Computed values

AgNi [Pm-3m] by r2SCAN+rVV10 => net magnetic moment μ 0.1 μ_B/atom
ZrCu2Ga [Fm-3m] by DFT-PBEsol => computed bandgap energy 0.0 eV
BiSAt [P21/m], +4.5% uniaxial strain along [100], other dimensions held by BEEF-vdW => E(ε) − E(0) 2.206 meV atom⁻¹, applied uniaxial stress (σ > 0 for tension) 0.375 GPa
In2AsP [Cm] by r2SCAN+D3(BJ) => computed bandgap energy 0.7 eV
SrO2 (strontium peroxide) [Cmcm] by MVS => computed bandgap energy 3.1 eV
Cd2Hg3Te5 [R3m], -1% biaxial strain in the (0001) plane by DFT-r2SCAN (remark: without LO-TO splitting) => top zone-centre optical mode 153 cm⁻¹
Ti4Ta4CrMo [P-1], -1.2% biaxial strain in the (001) plane by DFT-r2SCAN => lowest ω_opt(Γ) (< 0 if imaginary) 87.04 cm⁻¹
La2AuCu [P4/mmm] by PET-OMat-S (machine-learned potential) => bulk modulus B0 58 GPa
CaY2GeO6 [R-3] by DFT-HSE06 => V/N 13 Å3/atom
half-Heusler HfIrBi [F-43m] by DFT-PBEsol => lowest ω_opt(Γ) (< 0 if imaginary) 138.7 cm⁻¹
Ca2PbBr6 [C2/m], +2.4% biaxial strain in the (001) plane, other dimensions held by HSE06+D3(BJ) => computed min. direct gap 4.297 eV, E(ε) − E(0) 4.982 meV atom⁻¹, mean in-plane stress σ∥ (positive = tensile) 0.965 GPa
Na2BeS2 [Ibam] by r2SCAN+D3(BJ) => ⟨ε∞⟩ 3.709, isotropically averaged refractive index n(λ → ∞) 1.926
β-indium monoselenide [P63/mmc], -1% uniaxial strain along [11-20] by r2SCAN+D4 => E(ε) − E(0) 0.578 meV atom⁻¹, applied uniaxial stress (σ > 0 for tension) -0.623 GPa
CdPb2As2 [R-3m] by rVV10 => lowest ω_opt(Γ) (< 0 if imaginary) 38.94 cm⁻¹
Sr2PtI [P21/m] by DFT-r2SCAN => V/N 33 Å3/atom
NaRb2TlF6 [R-3], -1.5% biaxial strain in the (0001) plane by DFT-r2SCAN => cell parameter a 6.136 Å, cell parameter along the c axis 15.41 Å, ρ_calc 5.079 g cm⁻³, avg. NN distance rNN 2.329 Å, shortest center-to-vertex distance in the Na coordination polyhedron 2.221 Å, maximum distance from Na to its first-shell neighbors 2.221 Å
Bi2OS2 [P4/nmm], +3% biaxial strain in the (110) plane by DFT (LDA) (remark: without LO-TO splitting) => top zone-centre optical mode 463 cm⁻¹
SrNiCuGa [R3m] by DFT-r2SCAN => resistivity–mean free path product in the basal plane 8.513 10⁻¹⁶ Ω m², ρλ along the c-axis 36.01 10⁻¹⁶ Ω m²
TiSi3C4 [P-4m2] by mBEEF => E_f -0.2 eV per atom
AlB3As4 [R3m], at 5 GPa by AM05 => D(E) averaged from about 0.2 eV below to about 0.2 eV above EF 0.119 states/eV per atom
LaAuGa2 [R-3m], +3% biaxial strain in the (0001) plane by DFT-r2SCAN (remark: without LO-TO splitting) => top zone-centre optical mode 161 cm⁻¹
Hf2AlC [R-3m] by PET-OMat-S (machine-learned potential) => elastic stiffness constant C44 75.12 GPa, Poisson's ratio (Hill) 0.233, longitudinal sound speed in the polycrystalline material 5.003 km s⁻¹, polycrystalline shear wave velocity 2.951 km s⁻¹, Debye temperature from elastic constants 380.9 K
rutile SnO2 [P42/mnm], -3% biaxial strain in the (110) plane by DFT-PBEsol (remark: without LO-TO splitting) => top zone-centre optical mode 809 cm⁻¹ [experimental value: unstrained SnO2 (rutile, P42/mnm): highest zone-centre phonon 776 cm⁻¹ (single crystal, B2g, Raman)]
BaAuO4 [P-1] by DFT-HSE06 => E_f -0.9 eV per atom